Calculated properties

AuNbPd2 in R-3m, lattice fixed to that of VPd2Au | r²SCAN | mean distance to the nearest neighbour: 2.742 Å | mean distance from the Nb site to its 12 nearest neighbours: 2.755 Å
Ga2O3 (gallium(III) oxide) in Pnma | HSE | mean distance to the nearest neighbour: 1.864 Å | lattice constant a: 5.562 Å | lattice constant b: 2.922 Å | mean distance from the Ga site to its first shell of neighbours: 2.325 Å
Fe2Mn3Ni2Pt in R3m, lattice fixed to that of Fe2CoMn3Ni2 | GGA-PBEsol | mean distance to the nearest neighbour: 2.375 Å | mean distance from the Pt site to its 12 nearest neighbours: 2.527 Å
S6Se4Ti4V in P3m1, lattice fixed to that of VSn4S6Se4 | rVV10 | mean distance to the nearest neighbour: 2.547 Å | mean distance from the Ti site to its 6 nearest neighbours: 2.564 Å
GaLi2Rh in F-43m, (001) in-plane biaxial strain of +2.4%, no out-of-plane cell relaxation | GGA-PBEsol | mean distance to the nearest neighbour: 2.616 Å | shortest distance from Li to its first shell of neighbours: 2.616 Å | longest distance from Li to its first shell of neighbours: 2.616 Å
HfW2O8 (hafnium tungstate) in P-3m1, (0001) in-plane biaxial strain of +2%, no out-of-plane cell relaxation | rev-vdW-DF2 | mean distance to the nearest neighbour: 1.816 Å | shortest distance from O to its first shell of neighbours: 1.741 Å | longest distance from O to its first shell of neighbours: 1.821 Å
Lu3NiGa2Al3 in P-62m, on the lattice of Sc3NiGa2Al3 | r²SCAN | mean distance to the nearest neighbour: 2.615 Å | mean distance from the Lu site to its 15 nearest neighbours: 3.105 Å
Al2As3In4Sb3 in P-4m2, lattice fixed to that of In4Ga2Sb3As3 | r²SCAN | mean distance to the nearest neighbour: 2.644 Å | mean distance from the Al site to its 4 nearest neighbours: 2.606 Å
O12OsSb6 in R-3, lattice fixed to that of OsBi6O12 | r²SCAN+D3(BJ) | mean distance to the nearest neighbour: 1.972 Å | mean distance from the Sb site to its 7 nearest neighbours: 2.507 Å
Ba2NbO6Ti in P4/mmm, applied [100]–[001] shear of +1.12% | r²SCAN | mean distance to the nearest neighbour: 2.179 Å | shortest distance from O to its first shell of neighbours: 2.023 Å | longest distance from O to its first shell of neighbours: 2.027 Å
alpha-titanium(III) oxide, ε = +3% along [1-100], all other strain components zero | r²SCAN | mean distance to the nearest neighbour: 2.033 Å | shortest distance from O to its first shell of neighbours: 2.028 Å | longest distance from O to its first shell of neighbours: 2.092 Å
ErPt4Si3Sr2 in P-4m2, lattice fixed to that of Sr2ErPt4Ga3 | GGA-PBEsol | mean distance to the nearest neighbour: 2.700 Å | mean distance from the Si site to its first shell of neighbours: 2.687 Å
Cu3Mo in Pmmn, lattice fixed to that of MoNi3 | GGA-PBEsol | mean distance to the nearest neighbour: 2.439 Å | mean distance from the Cu site to its 12 nearest neighbours: 2.526 Å
Li2Ti7Nb6O30 in P3, -4.5% uniaxial strain along [1-100], other dimensions held | HSE | mean distance to the nearest neighbour: 1.846 Å | shortest distance from Li to its first shell of neighbours: 1.860 Å | longest distance from Li to its first shell of neighbours: 1.984 Å
CuNi2Sn in Fm-3m, applied [110]–[001] shear of +3% | r²SCAN | mean distance to the nearest neighbour: 2.520 Å | shortest distance from Ni to its first shell of neighbours: 2.514 Å | longest distance from Ni to its first shell of neighbours: 2.612 Å
AsH4O8PTl2 in C2, lattice fixed to that of Cs2H4AsPO8 | r²SCAN | mean distance to the nearest neighbour: 1.454 Å | mean distance from the Tl site to its 8 nearest neighbours: 3.147 Å
Al4CuIr5 in P4/mmm, (001) in-plane biaxial strain of -1.5%, no out-of-plane cell relaxation | r²SCAN | mean distance to the nearest neighbour: 2.533 Å | shortest distance from Cu to its first shell of neighbours: 2.579 Å | longest distance from Cu to its first shell of neighbours: 2.942 Å
Nb4O5 in P42/nmc, -2.4% biaxial strain in the (110) plane, other dimensions held | r²SCAN | mean distance to the nearest neighbour: 2.062 Å | shortest distance from O to its first shell of neighbours: 2.047 Å | longest distance from O to its first shell of neighbours: 2.167 Å
AlGa4NP4 in R3m, lattice fixed to that of AlGa4NAs4 | r²SCAN | mean distance to the nearest neighbour: 2.297 Å | mean distance from the P site to its 4 nearest neighbours: 2.397 Å
FeNi4Rh in Amm2, (001) in-plane biaxial strain of +2%, no out-of-plane cell relaxation | GGA-PBEsol | mean distance to the nearest neighbour: 2.505 Å | shortest distance from Fe to its first shell of neighbours: 2.501 Å | longest distance from Fe to its first shell of neighbours: 2.585 Å
AlSnTa4 in I422, lattice fixed to that of Ta4AlGe | r²SCAN | mean distance to the nearest neighbour: 2.655 Å | mean distance from the Sn site to its 10 nearest neighbours: 2.674 Å
ZnGa2SiO6 in P-6m2, on the lattice of ZnGa2GeO6 | r²SCAN+D3(BJ) | mean distance to the nearest neighbour: 1.829 Å | mean distance from the Si site to its 5 nearest neighbours: 1.770 Å
Mg2FeH6 (magnesium iron hydride) in Fm-3m, applied [110]–[001] shear of +4.5% | r²SCAN | mean distance to the nearest neighbour: 1.692 Å | shortest distance from Mg to its first shell of neighbours: 2.202 Å | longest distance from Mg to its first shell of neighbours: 2.290 Å
Cr2Ta5V in I4/mmm, (110) in-plane biaxial strain of +4.5%, no out-of-plane cell relaxation | r²SCAN | mean distance to the nearest neighbour: 2.782 Å | shortest distance from Ta to its first shell of neighbours: 2.742 Å | longest distance from Ta to its first shell of neighbours: 3.627 Å